Simulation summary

* CoFe (Pm-3m), in shear on (110) along [001], other stresses relaxed: DFT-PBEsol (remark: past the first instability in PBEsol) smallest cobalt–iron separation at maximum stress between atoms that were neighbours at zero strain 2.3 angstrom, length of the longest original Co–Fe bond at the stress maximum 2.80 angstrom, shortest Co–Co bond length at peak stress among bonds present in the unstrained crystal 2.65 angstrom, maximum Co-Co distance at maximum stress among pairs that are neighbors at zero strain 2.97 angstrom, shortest Fe–Fe bond length at peak stress among bonds present in the unstrained crystal 2.65 angstrom, maximum Fe-Fe distance at maximum stress among pairs that are neighbors at zero strain 2.97 angstrom